{"formula": "gas-phase dissociative electron attachment e⁻ + TiCp(OH)2 → Ti(OH)2 + Cp⁻", "xc": "CCSD(T)//ωB97X-D3(BJ)", "remark": "not checked against measurements", "thermochemical threshold energy at 0 K [eV]": 2.42}
{"formula": "gas-phase DEA of Mg(OH)(acac) releasing the acac⁻ anion and neutral Mg(OH)", "case": "acac: acetylacetonato", "xc": "B2GP-PLYP-D3(BJ)//ωB97X-D3(BJ)", "remark": "not checked against measurements", "thermochemical threshold energy at 0 K [eV]": 2.44}
{"formula": "gas-phase dissociative electron attachment e⁻ + 4-MeOC6H4NH2 → C7H7O (SMILES COc1cc[c]cc1) + NH2⁻", "case": "parent molecule: 4-methoxyaniline", "xc": "CCSD(T)//ωB97X-D3(BJ)", "remark": "not checked against measurements", "thermochemical threshold energy at 0 K [eV]": 3.66}
{"formula": "gas-phase dissociative electron attachment e⁻ + Mg(NEtMe)2 → Mg(NEtMe) + NEtMe⁻", "xc": "B2GP-PLYP-D3(BJ)//ωB97X-D3(BJ)", "remark": "not checked against measurements", "thermochemical threshold energy at 0 K [eV]": 2.40}
{"formula": "gas-phase dissociative electron attachment e⁻ + Hnacnac → CH3NHCCHC(CH3)NCH3 + CH3⁻", "case": "parent molecule: N,N'-dimethyl-2,4-pentanediimine (enamine)", "xc": "CCSD(T)//ωB97X-D3(BJ)", "remark": "not checked against measurements", "thermochemical threshold energy at 0 K [eV]": 4.22}
{"formula": "the gas-phase ion-pair formation e⁻ + SnCl3(NiPr2) → SnCl3⁻ + NiPr2⁺ (rearranged) + e⁻", "xc": "PBE0-D3(BJ)//ωB97X-D3(BJ)", "remark": "not checked against measurements", "thermochemical threshold energy at 0 K [eV]": 3.03}
{"formula": "gas-phase channel e⁻ + MoCl5·C5H5N → MoCl5 + C5H5N•⁺ + 2 e⁻", "case": "py: pyridine", "xc": "r²SCAN-D4//ωB97X-D3(BJ)", "remark": "not checked against measurements", "thermochemical threshold energy at 0 K [eV]": 9.92}
{"formula": "gas-phase dissociative ionization e⁻ + MoCl(NMe2) → MoCl + NMe2⁺ (rearranged) + 2 e⁻", "xc": "ωB97M-V//ωB97X-D3(BJ)", "remark": "not checked against measurements", "thermochemical threshold energy at 0 K [eV]": 8.68}
{"formula": "the gas-phase ion-pair formation e⁻ + ZnH(OSiMe3) → ZnH⁺ + OSiMe3⁻ + e⁻", "xc": "CCSD(T)//ωB97X-D3(BJ)", "remark": "not checked against measurements", "thermochemical threshold energy at 0 K [eV]": 9.64}
{"formula": "the gas-phase dissociative ionization e⁻ + Co(vtms)(CO)(NO) → Co(vtms)(CO) + NO⁺ + 2 e⁻", "case": "vtms: vinyltrimethylsilane", "xc": "PBE0-D3(BJ)//ωB97X-D3(BJ)", "remark": "not checked against measurements", "thermochemical threshold energy at 0 K [eV]": 11.53}
{"formula": "gas-phase channel e⁻ + CuCl·C5H5N → CuCl + C5H5N•⁺ + 2 e⁻", "case": "py: pyridine", "xc": "CCSD(T)//ωB97X-D3(BJ)", "remark": "not checked against measurements", "thermochemical threshold energy at 0 K [eV]": 11.35}
{"formula": "gas-phase dissociative ionization e⁻ + Te(OiPr)2 → Te(OiPr) + OiPr⁺ (rearranged) + 2 e⁻", "xc": "ωB97M-V//ωB97X-D3(BJ)", "remark": "not checked against measurements", "thermochemical threshold energy at 0 K [eV]": 7.97}
{"formula": "gas-phase DEA e⁻ + Mo(CO)(NH3) → [Mo(NH3)]⁻ (loosely held together) + CO", "xc": "ωB97M-V//ωB97X-D3(BJ)", "remark": "not checked against measurements", "thermochemical threshold energy at 0 K [eV]": 0.58}
{"formula": "gas-phase dissociative ionization e⁻ + ZnMe(SiCl3) → ZnMe + SiCl3⁺ + 2 e⁻", "xc": "CCSD(T)//ωB97X-D3(BJ)", "remark": "not checked against measurements", "thermochemical threshold energy at 0 K [eV]": 11.02}
{"formula": "gas-phase dissociative ionization e⁻ + Se(NH2)(NHtBu) → Se(NHtBu) + NH2⁺ + 2 e⁻", "xc": "r²SCAN-D4//ωB97X-D3(BJ)", "remark": "not checked against measurements", "thermochemical threshold energy at 0 K [eV]": 13.11}
{"formula": "gas-phase ion-pair formation e⁻ + Co(CO)2(NO)(NCMe) → Co(CO)(NO)(NCMe)⁻ (rearranged) + CO⁺ + e⁻", "case": "NCMe: acetonitrile", "xc": "ωB97M-V//ωB97X-D3(BJ)", "remark": "not checked against measurements; the double hybrid and the other functionals disagree; spin-contaminated", "thermochemical threshold energy at 0 K [eV]": 14.28}
{"formula": "gas-phase dissociative electron attachment e⁻ + SiCl3(OSiMe3) → SiCl3 + OSiMe3⁻", "xc": "CCSD(T)//ωB97X-D3(BJ)", "remark": "not checked against measurements", "thermochemical threshold energy at 0 K [eV]": 2.96}
{"formula": "MgBr2⁻ + MgBr2 product channel of electron attachment to [MgBr2]2 in the gas phase", "xc": "CCSD(T)//ωB97X-D3(BJ)", "remark": "not checked against measurements", "thermochemical threshold energy at 0 K [eV]": 0.49}
{"formula": "the gas-phase dissociative electron attachment e⁻ + SbCl3(NMe3) → SbCl2(NMe3)⁻ + Cl", "xc": "ωB97M-V//ωB97X-D3(BJ)", "remark": "not checked against measurements", "thermochemical threshold energy at 0 K [eV]": 1.81}
{"formula": "gas-phase dissociative ionization e⁻ + LaEt2(NH2) → LaEt(NH2) + C2H5⁺ + 2 e⁻", "xc": "r²SCAN-D4//ωB97X-D3(BJ)", "remark": "not checked against measurements", "thermochemical threshold energy at 0 K [eV]": 10.65}
{"formula": "gas-phase dissociative ionization e⁻ + Hf(OMe)3(SMe) → Hf(OMe)3 + SMe⁺ (rearranged) + 2 e⁻", "xc": "PBE0-D3(BJ)//ωB97X-D3(BJ)", "remark": "not checked against measurements", "thermochemical threshold energy at 0 K [eV]": 11.79}
{"formula": "reaction FeI(CO)3(g) + e⁻ → FeI(CO)2⁺(g) + CO(g) + 2e⁻", "xc": "CCSD(T)//ωB97X-D3(BJ)", "remark": "not checked against measurements; a large triples correction; a ground state's spin is unsure", "thermochemical threshold energy at 0 K [eV]": 8.81}
{"formula": "gas-phase dissociative ionization e⁻ + MoCl5(OSiMe3) → MoCl4(OSiMe3) + Cl⁺ + 2 e⁻", "xc": "PBE0-D3(BJ)//ωB97X-D3(BJ)", "remark": "not checked against measurements", "thermochemical threshold energy at 0 K [eV]": 14.30}
{"formula": "gas-phase dissociative electron attachment e⁻ + TeH(NHtBu) → TeH + NHtBu⁻", "xc": "CCSD(T)//ωB97X-D3(BJ)", "remark": "not checked against measurements", "thermochemical threshold energy at 0 K [eV]": 1.16}
{"formula": "gas-phase dissociative electron attachment e⁻ + LaCl3(NMe3) → LaCl3⁻ + NMe3", "xc": "PBE0-D3(BJ)//ωB97X-D3(BJ)", "remark": "not checked against measurements", "thermochemical threshold energy at 0 K [eV]": 0.02}
{"formula": "gas-phase ion-pair formation e⁻ + YCl3(NHMe2) → YCl2(NHMe2)⁺ + Cl⁻ + e⁻", "xc": "CCSD(T)//ωB97X-D3(BJ)", "remark": "not checked against measurements", "thermochemical threshold energy at 0 K [eV]": 7.66}
{"formula": "gas-phase dissociative ionization e⁻ + ScCl2(NEt2) → ScCl(NEt2)⁺ + Cl + 2 e⁻", "xc": "ωB97M-V//ωB97X-D3(BJ)", "remark": "not checked against measurements", "thermochemical threshold energy at 0 K [eV]": 11.04}
{"formula": "the gas-phase dissociative ionization e⁻ + Si(OMe)3(acac) → Si(OMe)3 + acac⁺ (rearranged) + 2 e⁻", "case": "acac: acetylacetonato", "xc": "ωB97M-V//ωB97X-D3(BJ)", "remark": "not checked against measurements", "thermochemical threshold energy at 0 K [eV]": 12.78}
{"formula": "gas-phase dissociative electron attachment e⁻ + W(CO)5(NMe3) → W(CO)4(NMe3)⁻ + CO", "xc": "PBE0-D3(BJ)//ωB97X-D3(BJ)", "remark": "not checked against measurements", "thermochemical threshold energy at 0 K [eV]": 0.53}
{"formula": "gas-phase ion-pair formation e⁻ + Sn(OH)(Me-amd) → Sn(Me-amd)⁺ + OH⁻ + e⁻", "case": "Me-amd: N,N'-dimethylacetamidinato", "xc": "CCSD(T)//ωB97X-D3(BJ)", "remark": "not checked against measurements", "thermochemical threshold energy at 0 K [eV]": 7.84}
{"formula": "gas-phase dissociative electron attachment e⁻ + Ir(iPr-amd)(C2H4) → Ir(C2H4)⁻ + iPr-amd", "case": "iPr-amd: N,N'-diisopropylacetamidinato", "xc": "r²SCAN-D4//ωB97X-D3(BJ)", "remark": "not checked against measurements; a ground state's spin is unsure", "thermochemical threshold energy at 0 K [eV]": 2.94}
{"formula": "the gas-phase dissociative electron attachment e⁻ + SF5Br → SF4Br + F⁻", "xc": "CCSD(T)//ωB97X-D3(BJ)", "remark": "not checked against measurements; a species has a lower, rearranged form", "thermochemical threshold energy at 0 K [eV]": 1.04}